Within r2SCAN+rVV10, a surface Ir atom (bonded to H and 9 Ir; 1.2 Å below the adsorbate-free surface's top heavy atom) beside intact adsorbed SiMe3(NMe2) on p(2×2)-O/Ir(111) (0.25 ML, fcc hollow) (adsorbed at a surface density of 0.98 × 10¹⁴ per cm²) (remark: at best metastable, as a reacted form is lower) is found to have a d(Ir–H) of 1.79 angstrom, a min. Ir-Ir bond distance of 2.70 angstrom and a largest bond length d(Ir–Ir) of 2.72 angstrom.